Calculated properties

Ba4BiSb3O10 (space group #1)
functional: PBEsol
mean high-frequency relative permittivity: 5.222
isotropically averaged refractive index n(λ → ∞): 2.285

α-bismuth oxide (space group #14), ε_biax = +1.6% in the (001) plane
functional: r2SCAN+D4
mean high-frequency relative permittivity: 5.780
isotropically averaged refractive index n(λ → ∞): 2.404
expt.: unstrained Bi2O3 (P21/c): refractive index 2.45 (at 589 nm)

Fr3HF2 (space group #164)
functional: PBEsol
mean high-frequency relative permittivity: 2.946
isotropically averaged refractive index n(λ → ∞): 1.716
optical birefringence (extraordinary minus ordinary): 0.005

CdZn3Te3S (space group Amm2)
functional: r²SCAN
remark: doubtful
mean high-frequency relative permittivity: 7.274
isotropically averaged refractive index n(λ → ∞): 2.697